Computed values

Q: What does an independent-particle absorption spectrum (r²SCAN+rVV10, shifted to HSE06's gap) give for the strontium tin chloride Sr3SnCl8 (I4/mmm)?
A: The optical birefringence at 589 nm is 0.002, the index of refraction at 589 nm is 1.89 and the calculated energy of the absorption threshold above the fundamental gap is 0.40 eV.

Q: What does r²SCAN give for the calcium manganese cadmium phosphide CaMnCdP2 (P3m1)?
A: The atomic volume is 21.2 Å^3/atom.

Q: What does r²SCAN give for the mercury gallium fluoride HgGaF4 (P-1)?
A: The formation energy from the elements is -2.37 eV atom⁻¹.

Task: estimate the HSE06 result for the calcium silver oxide CaAg2O4 (I4_1/a).
Answer: net magnetization 0.00 μB per atom